Calculated properties

r2SCAN run on baddeleyite-type HfO₂, boron in an interstitial position, spin magnetic moments of 1 and 0 μB in charge states -2 and -3, respectively, metastable in charge state -3 (remark: one charge is never the lowest (negative U); such energies were too low in their lab check) finished: vertical photoionization energy (electron release from charge -3) = 1.49 eV
HSE06 run on monoclinic ZrO₂ [P2₁/c], tungsten dopant on a zirconium site, total spin moment of 2 μB in the 0 charge state and 3 μB in the -1 charge state (remark: such energies were too low in their lab check) finished: vertical photoionization energy (electron release from charge -1) = 1.80 eV
r2SCAN run on InGaZnO₄ [P2/m], aluminum dopant on a gallium site paired with an oxygen monovacancy, cations ordered, O site, first shell of 2 Ga + 2 Zn with mean distance 1.99 Å, m_tot = 1 μB at q = +1 and 0 μB at q = 0, metastable (not lowest-energy) state at q = +1 (remark: one charge is never the lowest (negative U); the pair isn't bound at some charges; such energies were too low in their lab check) finished: vertical photoionization energy (electron release from charge 0) = 1.69 eV, vertical emission energy if radiative (hole capture at charge 0) = 0.10 eV
DD-r²SCAN run on β-Si3N4 [P63/m], Nb on Si's site, net spin 1 μB at charge -2 and 0 μB at charge -3 (remark: one charge is never the lowest (negative U); such values missed their lab check) finished: vertical photoionization energy (electron release from charge -3) = 2.56 eV, vertical emission energy if radiative (hole capture at charge -3) = 4.39 eV